Computed values

1. the reaction BHOC(CH3)(CHC(CH3)(O))* → BOC(CH3)(CHC(CH3)(O))* + H* on Rh(111): harmonic transition-state theory on RPBE//rev-vdW-DF2 base-10 logarithm of the per-site reverse rate constant in s⁻¹ at 300 °C and unit coverages 11.0
2. the reaction MoOCl4* + SiI3* → MoOCl3* + SiClI3* on Si-terminated tetragonal MoSi2(112): harmonic transition-state theory on optB88-vdW//rev-vdW-DF2 (remark: the same calculation in rev-vdW-DF2 missed its lab check on barriers; an adsorbate has partly split; the surface itself rearranges; a much lower path may exist) base-10 logarithm of the per-site reverse rate constant in s⁻¹ at 300 °C and unit coverages -9.5
3. the reaction OH* → H* + O* on Si-terminated TaSi2(10-12): harmonic transition-state theory on RPBE//rev-vdW-DF2 (remark: the surface itself rearranges) base-10 logarithm of the per-site reverse rate constant in s⁻¹ at 300 °C and unit coverages 1.6
4. surface reaction Al(CH3)3F(ads) + MoF5(ads) → Al(CH3)2F(ads) + Mo(CH3)F5(ads) on Mo(321): harmonic transition-state theory on RPBE//rev-vdW-DF2 (remark: the barrier may be far too high, as the path may not begin at the reactant's lowest pose; only an estimate, as no saddle converged) base-10 logarithm of the per-site reverse rate constant in s⁻¹ at 300 °C and unit coverages 5.1
5. loss of one H atom from adsorbed RuH(PF2)2(PF3)2 to the Ru(0001) surface, leaving Ru(PF2)2(PF3)2* and H*: harmonic transition-state theory on rev-vdW-DF2 (remark: this method missed its lab check on barriers) base-10 logarithm of the per-site reverse rate constant in s⁻¹ at 300 °C and unit coverages 10.9
6. hydrogen transfer to the surface (Si2H6* → SiH3SiH2* + H*) on Si-terminated C54-TiSi2(111) with an initial Cl adatom density of 10.3 nm⁻², simulation cell of 1.36 nm² in the surface plane: harmonic transition-state theory on rev-vdW-DF2 (remark: this method missed its lab check on clean surfaces' barriers; the surface itself rearranges; the layer rearranges into a lower form than its reference; an adsorbed state may be short-lived; the layer rearranges into a higher form than its reference, and a lower one may exist; the layer has a lower arrangement that the search missed; the barrier may be too high, as the path starts above the reactants' lowest state; counts from the reactant's rearranged layer; the top may be too high, as its layer is in a higher form than the reactant's; may include a further rebuilding of the surface) base-10 logarithm of the per-site reverse rate constant in s⁻¹ at 300 °C and unit coverages -2.7
7. cleavage of bromine from surface-bound Al(CH3)2Br, with Al(CH3)2 and Br both staying adsorbed, on Al3Ti(110) terminated by aluminum: harmonic transition-state theory on rev-vdW-DF2 (remark: this method missed its lab check on barriers; only an estimate, as no saddle converged) base-10 logarithm of the per-site reverse rate constant in s⁻¹ at 300 °C and unit coverages 12.3, log10 of the fraction of gas-phase collisions with the surface that lead to reaction at 300 °C 0.0
8. reaction Al(hfac)I2* → AlI2* + hfac* on Al-terminated θ-CuAl2(001), hfac: hexafluoroacetylacetonate: harmonic transition-state theory on rev-vdW-DF2 (remark: this method missed its lab check on barriers; the surface itself rearranges) base-10 logarithm of the per-site reverse rate constant in s⁻¹ at 300 °C and unit coverages 5.2
9. bond cleavage in Mo(NH2)Cl2* yielding Mo(NH2)Cl* and Cl* on the Mo/N-terminated (001) facet of β-phase Mo2N: harmonic transition-state theory on optB88-vdW//rev-vdW-DF2 (remark: the same calculation in rev-vdW-DF2 missed its lab check on barriers; the program warned about an electronic state) base-10 logarithm of the per-site reverse rate constant in s⁻¹ at 300 °C and unit coverages 10.2